- a-InGaZnO (In:Ga:Zn = 1:3:2), Ga atom (neighbours O at 1.80, 1.87 and 1.90 Å; H at 1.64 Å; nearest metal Ga at 2.98 Å; 1.64 Å from the defect) at an O vacancy holding one H (charge 0; as H on metal; the missing O was bonded to 3 Ga; nearest metals Ga at 1.8 Å, Ga at 1.8 Å, Ga at 2.0 Å, Ga at 3.5 Å and Zn at 3.5 Å): LAK on r2SCAN geometries (remark: a learned potential made the glass; it may ionize in a larger cell; this form is never the stable one in HSE06) site-projected s spin magnetisation (PAW sphere) 0.045 electrons, p contribution to the atom's net spin in its projector augmented-wave (PAW) sphere 0.055 electrons, net spin of d character in the atom's projector augmented-wave sphere 0.007 electrons